Computed values

At the RPBE//rev-vdW-DF2 level, CH3N adsorbed on Si-terminated CoSi2(111) precovered with 13.5 Si per nm² (1.12 nm² cell) (remark: the same calculation in rev-vdW-DF2 missed its lab check on clean surfaces; the surface itself rearranges) shows an E_f [CH4(g)/NH3(g)/H2(g) reference] of 1.11 eV and a ΔΔE_ads vs. clean surface (positive = weaker binding) of -0.65 eV.

At the r2SCAN-D4/SMD//B3LYP-D4 level, the aqueous reaction of [BF3-F]⁻ with OH⁻ that breaks the B–F bond (direct mechanism with no adduct intermediate, 3 additional explicit waters, etchant concentration 1 mol/L) (remark: this method missed its lab check; the change with temperature is unreliable; continuum solvation is poor at so high a charge) shows a log10 of the pseudo-first-order Eyring rate constant per bond in s⁻¹ at 80 °C and 1 mol/L etchant of -15.5.

At the r2SCAN meta-GGA level, Ge on Al's site next to Si on Al's site in α-Al2O3 (R-3c) (charge -2, atom: Ge with 3 O at 2.01 Å, 1 Si at 2.21 Å and 1 Al at 2.56 Å, part of the defect) shows a ground-state Bader charge of Ge of 0.54 e.

According to ωB97M-V//ωB97X-D3(BJ), cleavage of free SiHBr⁺ into SiH and Br with the charge retained on the Br fragment (remark: not checked against measurements) has a ΔE of dissociation at 0 K of 6.45 eV.